We ran r²SCAN+D3(BJ) on Hf2Zr2Se3S2Te3 (Pm) and found that its atomic volume is 27.3 Å³ per atom.
We ran LDA on ordered K₀.₇₅Na₀.₂₅Cl (Cmmm) (remark: doubtful: it includes the strain energy of another functional's geometry) and found that its enthalpy of formation is -2.05 eV/atom.
When In3Sn2GeSb3 (R3) is calculated with revTPSS, the DOS near EF (about ±0.4 eV) is 0.383 states/eV per atom.
We ran HSE06 on Ge₃Sn₆C (R3m) (pressurized to 3 GPa) and found that its calculated band gap Eg is 0.00 eV.
When Cu₂BiYO₄ (P-6m2) ((2+2) SL) is calculated with r2SCAN, the strong optical absorption onset E_onset at 10 μm⁻¹ is 2.692 eV, the reflectance at 589 nm is 20.95 %, the n(589 nm) is 2.687, the optical constant k at λ = 589 nm is 0.045, the n(193 nm) is 1.794 and the optical constant k at λ = 193 nm is 1.341.
When LiBa4B3N6 (Im-3m) is calculated with PBEsol, the atomic volume is 16.8 Å³ per atom.
When Hg6S3Se2Te (P31m) (on the lattice of Cd6S3Se2Te) is calculated with r2SCAN, the average nearest-neighbor distance ⟨dNN⟩ is 2.591 angstrom and the ⟨dNN⟩ (Hg site, 4-fold coordination) is 2.634 angstrom.
We ran Stillinger-Weber (force field) on ordered Cd₀.₅Zn₀.₅Te (R3m) and found that its atomic volume is 31.0 Å³ per atom.
When MgCaRb₂As₂ (P-4m2) is calculated with HSE06, the calculated band gap Eg is 1.78 eV.
We ran LDA on Al₂Ni₂CoMo (I4/mmm) (remark: doubtful: it includes the strain energy of another functional's geometry) and found that its enthalpy of formation is -0.45 eV/atom.
When Au3NbSeTe3 (R3m) is calculated with vdW-DF3-opt1, the calculated band gap Eg is 0.79 eV.
We ran PET-OMAD-S+D3(BJ) (machine-learned potential) on ordered As₂Se₁.₅Te₁.₅ (Cm) (-1% (100) biaxial strain) and found that its frequency of the lowest Γ-point optical mode (negative values denote imaginary frequencies) is 49.97 cm⁻¹.